Computed values

Ga2PN (#12)
functional: r2SCAN
mean interatomic distance between phosphorus and its 4 nearest neighbouring atoms: 2.194 Å
mean interatomic distance between nitrogen and its 4 nearest neighbouring atoms: 1.983 Å

AlGa2PAs2 (#5)
functional: PBEsol
mean interatomic distance between phosphorus and its 4 nearest neighbouring atoms: 2.372 Å